Simulation summary

Ta2Ni3Al (P63/mmc)
functional: LDA
remark: doubtful: it includes the strain energy of another functional's geometry
formation energy: -0.4 eV/atom